Calculated properties

crystal  space group  system  theory  remark  result
alpha-quartz SiO$_2$  -  Hf dopant on a Si site complexed with an interstitial Na atom, M$_{tot}$ = 0 μ_B at q = +1, M$_{tot}$ = 1 μ_B at q = 0  DFT-HSE06  one charge is never the lowest (negative U); from an extrapolated curve; such barriers missed their lab check, and real ones can be far lower  ΔE$_b$ for electron capture, q = +1 (classical, from potential energy curves along the configuration coordinate) 0.06 eV; Marcus electron-capture barrier, q = +1 0.06 eV
Si  -  Au substitutional complexed with an interstitial Li atom, M$_{tot}$ = 1 μ_B at q = -1, M$_{tot}$ = 0 μ_B at q = -2  DFT-HSE06  the carrier changes its orbital on the way; such barriers missed their lab check, and real ones can be far lower  ΔE$_b$ for electron capture, q = -1 (classical, from potential energy curves along the configuration coordinate) 0.02 eV; Marcus electron-capture barrier, q = -1 0.02 eV
m-ZrO$_2$  -  Ba dopant on a Zr site, M$_{tot}$ = 2 μ_B at q = +2, M$_{tot}$ = 1 μ_B at q = +1  DFT-HSE06  the same atoms are lower as another defect; the carrier changes its orbital on the way; from an extrapolated curve; such barriers missed their lab check, and real ones can be far lower  ΔE$_b$ for electron capture, q = +2 (classical, from potential energy curves along the configuration coordinate) 1.78 eV; Marcus electron-capture barrier, q = +2 2.15 eV
sapphire (Al$_2$O$_3$)  -  Si dopant on an Al site complexed with an interstitial H atom, net spin moment: 1 μB for charge +1, 0 μB for charge 0, metastable defect configuration for charge 0  DFT-r2SCAN  one charge is never the lowest (negative U); from an extrapolated curve; such barriers missed their lab check, and real ones can be far lower  classical hole-capture energy barrier from the crossing of the configuration-coordinate curves, initial charge 0 0.29 eV
4H-SiC  -  Cl dopant on a C site complexed with a vanadium dopant on a Si site, on the quasi-cubic site of C and the quasi-cubic site of Si, net spin 3 μB at charge +1 and 2 μB at charge 0  DD-r2SCAN  the spin is unsure; from an extrapolated curve; such barriers missed their lab check, and real ones can be far lower  ΔE$_b$ for electron capture, q = +1 (classical, from potential energy curves along the configuration coordinate) 0.12 eV; classical hole-capture energy barrier from the crossing of the configuration-coordinate curves, initial charge 0 2.46 eV
rutile (TiO$_2$)  -  Fe dopant on a Ti site, M$_{tot}$ = 4 μ_B at q = 0, M$_{tot}$ = 5 μ_B at q = -1  HISS  a lower electronic state was found; depends on the cell's size; such barriers missed their lab check, and real ones can be far lower  ΔE$_b$ for electron capture, q = 0 (classical, from potential energy curves along the configuration coordinate) 0.60 eV; Marcus electron-capture barrier, q = 0 0.91 eV
AlN  -  Na dopant on an Al site, net spin moment: 2 μB for charge 0, 1 μB for charge -1, metastable defect configuration for charge -1  HISS  from an extrapolated curve; such barriers missed their lab check, and real ones can be far lower  classical hole-capture energy barrier from the crossing of the configuration-coordinate curves, initial charge -1 0.33 eV
beta-Ga$_2$O$_3$  C2/m  K dopant on a Ga site, at the Ga site with 6 O neighbors (average distance 2.00 Å), spin moment 1 μB in the +1 charge state and 0 μB in the 0 charge state  HISS  the same atoms are lower as another defect; such barriers missed their lab check, and real ones can be far lower  ΔE$_b$ for electron capture, q = +1 (classical, from potential energy curves along the configuration coordinate) 0.94 eV; Marcus electron-capture barrier, q = +1 0.99 eV
monoclinic HfO$_2$  P2$_1$/c  W dopant on a Hf site complexed with a Hf-site vacancy, M$_{tot}$ = 0 μ_B at q = 0, M$_{tot}$ = 1 μ_B at q = -1  HISS  one charge is never the lowest (negative U); the carrier changes its orbital on the way; one vibration describes it poorly; the host also self-traps holes; such barriers missed their lab check, and real ones can be far lower  classical hole-capture energy barrier from the crossing of the configuration-coordinate curves, initial charge -1 0.66 eV